Simulation summary

A Cu-for-Au substitution in cubic AuCo<sub>4</sub>Ti (F-43m) (on 1 of 4 sublattice sites) was studied in r2SCAN (remark: doubtful), where its ΔE<sub>sub</sub> equals 0.4 eV. Within LDA, orthorhombic Ag<sub>2</sub>Sr<sub>2</sub>TeSBr<sub>2</sub> (Imma) (remark: doubtful: it includes the strain energy of another functional's geometry) is found to have a formation energy from the elements of -1.4 eV atom⁻¹. W6Mo (I4/mmm) was studied in PET-MAD-S 1.6 (machine-learned potential), where its formation energy from the elements equals 0.0 eV atom⁻¹. rhombohedral GaNi<sub>2</sub>La (R-3m) was studied in LDA, where its N(E) within ~0.2 eV of E<sub>F</sub> equals 0.779 states/eV per atom and its mean Fermi velocity ⟨v<sub>F</sub>⟩ equals 3.694 10⁵ m/s.